Computed values

We ran GGA-PBEsol on La2ZnVO6 (P4/mmm, no. 123) (on the lattice of Nd2ZnVO6) and found that its average distance from each atom to its closest neighbor is 2.039 angstrom and its average of the 12 shortest interatomic distances from the La site is 2.725 angstrom.

When Na3As-type Na3Sb (+1.6% biaxial strain in the (0001) plane, other dimensions held) is calculated with GGA-PBEsol, the average distance from each atom to its closest neighbor is 3.128 angstrom, the shortest Sb nearest-neighbour distance is 3.118 angstrom and the distance from Sb to its farthest first-shell neighbor is 3.500 angstrom.

We ran PBE+D3(BJ) on MoZrS4 (P-6m2) (on the lattice of MoReS4) and found that its average distance from each atom to its closest neighbor is 2.437 angstrom and its average of the 6 shortest interatomic distances from the Zr site is 2.481 angstrom.

When ordered CdScIn0.5Ga0.5O4 (C2/m, no. 12) (-3% biaxial strain in the (010) plane, other dimensions held) is calculated with GGA-PBE, the average distance from each atom to its closest neighbor is 2.068 angstrom, the shortest O nearest-neighbour distance is 2.012 angstrom and the distance from O to its farthest first-shell neighbor is 2.172 angstrom.

When Pd4Se (P-421c, no. 114) (on the lattice of Pd4S) is calculated with r²SCAN, the average distance from each atom to its closest neighbor is 2.425 angstrom and the average of the 8 shortest interatomic distances from the Se site is 2.449 angstrom.

When a two-dimensional structure of TiSn2S3Se3 (+1% uniaxial strain along a shortest lattice vector, other dimensions held) is calculated with r²SCAN, the average distance from each atom to its closest neighbor is 2.533 angstrom, the thickness between the outermost atoms is 2.933 angstrom, the shortest S nearest-neighbour distance is 2.396 angstrom and the distance from S to its farthest first-shell neighbor is 2.642 angstrom.

When FePtPdNi (Pmmm, no. 47) (+2.4% biaxial strain in the (100) plane, other dimensions held) is calculated with GGA-PBEsol, the average distance from each atom to its closest neighbor is 2.652 angstrom, the shortest Pd nearest-neighbour distance is 2.652 angstrom and the distance from Pd to its farthest first-shell neighbor is 2.750 angstrom.

We ran GGA-PBEsol on HfRuSe4 (P4/mmm, no. 123) (on the lattice of HfSnSe4) and found that its average distance from each atom to its closest neighbor is 2.832 angstrom and its average of the 4 shortest interatomic distances from the Ru site is 2.809 angstrom.

When Cs2BaSnI6 (P4/m, no. 83) (+1% biaxial strain in the (001) plane, other dimensions held) is calculated with GGA-PBEsol, the average distance from each atom to its closest neighbor is 3.331 angstrom, the shortest I nearest-neighbour distance is 3.129 angstrom and the distance from I to its farthest first-shell neighbor is 3.390 angstrom.

When VMnNi6 (Pmm2, no. 25) (+1.5% shear strain between [010] and [100]) is calculated with GGA-PBEsol, the average distance from each atom to its closest neighbor is 2.448 angstrom, the shortest Ni nearest-neighbour distance is 2.443 angstrom and the distance from Ni to its farthest first-shell neighbor is 2.514 angstrom.

We ran r²SCAN on InGaO3 (R-3, no. 148) (+1% biaxial strain in the (0001) plane, other dimensions held) and found that its average distance from each atom to its closest neighbor is 2.003 angstrom, its shortest Ga nearest-neighbour distance is 1.973 angstrom and its distance from Ga to its farthest first-shell neighbor is 2.084 angstrom.

We ran GGA-PBEsol on PbSe (Fm-3m, no. 225) (on the lattice of SnSe) and found that its average distance from each atom to its closest neighbor is 2.969 angstrom and its average of the 6 shortest interatomic distances from the Pb site is 2.969 angstrom.

We ran GGA-PBEsol on Lu2FeCoC2 (Pmmm, no. 47) (+2.4% biaxial strain in the (100) plane, other dimensions held) and found that its average distance from each atom to its closest neighbor is 2.018 angstrom, its shortest Fe nearest-neighbour distance is 1.845 angstrom and its distance from Fe to its farthest first-shell neighbor is 1.845 angstrom.

When a sheet of W2S3Se is calculated with r²SCAN, the average distance from each atom to its closest neighbor is 2.428 angstrom, the thickness between the outermost atoms is 3.273 angstrom, the a-axis lattice constant is 3.215 angstrom, the b-axis lattice constant is 5.564 angstrom and the average of the 6 shortest interatomic distances from the W site is 2.442 angstrom.

When InGaP2 (P3m1) (+1.6% biaxial strain in the (0001) plane, other dimensions held) is calculated with GGA-PBE, the average distance from each atom to its closest neighbor is 2.459 angstrom, the shortest P nearest-neighbour distance is 2.401 angstrom and the distance from P to its farthest first-shell neighbor is 2.596 angstrom.

We ran GGA-PBE on BeCd2HgTe4 (Pm) (+1.5% biaxial strain in the (010) plane, other dimensions held) and found that its average distance from each atom to its closest neighbor is 2.689 angstrom, its shortest Hg nearest-neighbour distance is 2.878 angstrom and its distance from Hg to its farthest first-shell neighbor is 2.906 angstrom.

We ran r²SCAN on TiNb2Mo3N6 (P3m1) (+6.75% shear strain between [11-20] and [1-100]) and found that its average distance from each atom to its closest neighbor is 2.163 angstrom, its shortest Ti nearest-neighbour distance is 2.102 angstrom and its distance from Ti to its farthest first-shell neighbor is 2.154 angstrom.

We ran GGA-PBE on a sheet of HfTiAs2Br2 (+1% biaxial strain in its plane) and found that its average distance from each atom to its closest neighbor is 2.617 angstrom, its thickness between the outermost atoms is 3.219 angstrom, its shortest Hf nearest-neighbour distance is 2.608 angstrom and its distance from Hf to its farthest first-shell neighbor is 2.840 angstrom.

We ran GGA-PBE on ordered Zn3Ga0.5Al1.5O6 (Cm, no. 8) (+2% uniaxial strain along [001], other dimensions held) and found that its average distance from each atom to its closest neighbor is 1.961 angstrom, its shortest Al nearest-neighbour distance is 1.801 angstrom and its distance from Al to its farthest first-shell neighbor is 2.093 angstrom.

When a two-dimensional structure of WS2 (+6% uniaxial strain along a shortest lattice vector, other dimensions held) is calculated with GGA-PBE, the average distance from each atom to its closest neighbor is 2.444 angstrom, the thickness between the outermost atoms is 3.402 angstrom, the shortest W nearest-neighbour distance is 2.421 angstrom and the distance from W to its farthest first-shell neighbor is 2.824 angstrom.

We ran GGA-PBEsol on TaSiC2 (R3m, no. 160) (on the lattice of TiSiC2) and found that its average distance from each atom to its closest neighbor is 1.924 angstrom and its average of the 4 shortest interatomic distances from the Ta site is 2.038 angstrom.

We ran PBE+D3(BJ) on 1T-SnSe2 (P-3m1) (+2.25% uniaxial strain along [11-20], other dimensions held) and found that its average distance from each atom to its closest neighbor is 2.727 angstrom, its shortest Sn nearest-neighbour distance is 2.727 angstrom and its distance from Sn to its farthest first-shell neighbor is 2.754 angstrom.

When SnO2 (C2221, no. 20) (on the lattice of TiO2) is calculated with GGA-PBE, the average distance from each atom to its closest neighbor is 1.952 angstrom and the average of the 4 shortest interatomic distances from the Sn site is 1.960 angstrom.

When a two-dimensional structure of AsP (-1.5% biaxial strain in its plane) is calculated with GGA-PBEsol, the average distance from each atom to its closest neighbor is 2.284 angstrom, the thickness between the outermost atoms is 2.398 angstrom, the shortest P nearest-neighbour distance is 2.202 angstrom and the distance from P to its farthest first-shell neighbor is 2.366 angstrom.